crystal	symmetry	functional	result
Ti3Pd2Si3	Cmcm	r2SCAN meta-GGA	interband ε2 (3 eV) 13; interband ε2 (5 eV) 10
Ba<sub>3</sub>Pd<sub>4</sub>Sn<sub>4</sub>	Immm	r2SCAN meta-GGA	interband ε2 (3 eV) 5.1; interband ε2 (5 eV) 5.1
AgAuSc<sub>2</sub>	Fm-3m	r2SCAN meta-GGA	interband ε2 (0.5 eV) 75; interband ε2 (0.75 eV) 21; interband ε2 (1 eV) 8.9; interband ε2 (1.25 eV) 5.9; interband ε2 (1.5 eV) 6.9; interband ε2 (2 eV) 4.9
Fe<sub>2</sub>WZn	Fm-3m	r2SCAN meta-GGA	interband ε2 (3 eV) 26; interband ε2 (5 eV) 7.8
GeIrSc	P4/nmm	r2SCAN meta-GGA	interband ε2 (3 eV) 15; interband ε2 (5 eV) 9.9
CoGa<sub>3</sub>Sc<sub>3</sub>Si<sub>2</sub>	P-62m	r2SCAN meta-GGA	interband ε2 (3 eV) 22; interband ε2 (5 eV) 10
Au<sub>8</sub>In<sub>2</sub>Sn	Immm	r2SCAN meta-GGA	interband ε2 (3 eV) 8.3; interband ε2 (5 eV) 4.6
B<sub>2</sub>Hf<sub>3</sub>Ir<sub>5</sub>	P4/mbm	r2SCAN meta-GGA	interband ε2 (3 eV) 22; interband ε2 (5 eV) 12
IrMo<sub>3</sub>Ti<sub>4</sub>	Pmmm	r2SCAN meta-GGA	interband ε2 (0.5 eV) 78; interband ε2 (0.75 eV) 48; interband ε2 (1 eV) 37; interband ε2 (1.25 eV) 25; interband ε2 (1.5 eV) 23; interband ε2 (2 eV) 22
Ru4Ga3B2	P4/mmm	r2SCAN meta-GGA	interband ε2 (0.5 eV) 39; interband ε2 (0.75 eV) 26; interband ε2 (1 eV) 22; interband ε2 (1.25 eV) 25; interband ε2 (1.5 eV) 23; interband ε2 (2 eV) 16
In<sub>2</sub>IrNd	Cmcm	r2SCAN meta-GGA	interband ε2 (3 eV) 18; interband ε2 (5 eV) 8.5
TmCuSb2	P4/nmm	r2SCAN meta-GGA	interband ε2 (3 eV) 20; interband ε2 (5 eV) 8.7